Simulation summary

Crystal	Space group	Case	Method	Remark	Energy of substitution [eV]
Sr2SnO4	P42/ncm	substitutional potassium on the strontium site (K_Sr), 1 of 8 replaced	GAM	doubtful: it includes the strain energy of another functional's geometry	3.86